Calculations on Cl_i in ordered Sc0.125Al0.875N in No. 8 (ordered phase of the alloy) with HSE (remark: a lower state may be missing; not converged with the cell's size; the host's gap may be too narrow; the guest may have taken a host atom's site; this method missed its lab check) yield a (3+/2+) thermodynamic transition level above the valence band edge of 0.80 eV and a (3+/2+) thermodynamic transition level below the conduction band edge of 4.58 eV. Calculations on an O atom (bonded to 2 In and 1 Ga at 2.02 to 2.10 Å) in indium gallium oxide (amorphous, 1 In per 1 Ga) (melt-quench model no. 1, without defects) with HSE06 on r2SCAN geometries (remark: such values missed their lab check; a learned potential made the glass) yield a ¹⁷O quadrupole coupling C_Q (eQV_zz/h) of 3.94 MHz.